Simulation summary

| Crystal | Symmetry | System | Functional | Remark | Result |
|---|---|---|---|---|---|
| Si₃N₄ (silicon nitride) | P6₃/m | structure type: β-Si₃N₄, uniaxial loading ⊥ (101̄0), zero lateral strain | RPBE | not checked against measurements | ideal strength under uniaxial strain (first maximum of the true stress) 49.3 GPa; engineering tensile strain at peak stress 18.4 % |
| SiC | P63mc | 4H polytype, in uniaxial strain normal to (0001), lateral lattice held | HSE06 on r2SCAN geometries | not checked against measurements | ideal uniaxial strength at zero transverse strain (estimated at the strain where the r2SCAN stress peaks) 50.7 GPa |